Calculated properties

crystal	system	theory	remark	transition-state destabilisation relative to the clean surface, both energies referenced to the gas (positive = less stable) [eV]
the reaction HCOOH* → CHOH* + O* on Ru(10-15) precovered with 1.8 acac per nm²	1.69 nm² cell, acac: acetylacetonate	rev-vdW-DF2	this method missed its lab check on clean surfaces' barriers; the barrier may be far too high, as the path may not begin at the reactant's lowest pose; the barrier may be too low, as DFT didn't follow the whole path; the clean surface was searched harder than the layer; the clean surface's value is doubtful; the clean surface's cell may differ in width	-0.19
reaction Rh(CH2CHCHCH2)(Cp)* → Rh(CH2CHCCH2)(Cp)* + H* on Rh(111) precovered with 1.9 (Cp) per nm²	surface cell area 1.57 nm²	RPBE//rev-vdW-DF2	DFT didn't follow the whole path; it binds differently on the clean surface	2.31
*Ir(CH2CHCH2)(CO)3 → *Ir(CH2CHCH2)(CO)2 + *CO on Ir(111) (CO precoverage 5.6 nm⁻²)	surface cell area 1.61 nm²	rev-vdW-DF2	this method missed its lab check on clean surfaces' barriers; the barrier may be far too high, as the path may not begin at the reactant's lowest pose; the clean surface's value is doubtful; it binds differently on the clean surface	1.48
the reaction HI* → H* + I* on Mo(110) precovered with 2.7 CH2CHCH2 per nm²	1.12 nm² cell	r2SCAN+rVV10//rev-vdW-DF2	the same calculation in rev-vdW-DF2 missed its lab check on clean surfaces' barriers; the clean surface was searched harder than the layer; the clean surface's value is doubtful	0.49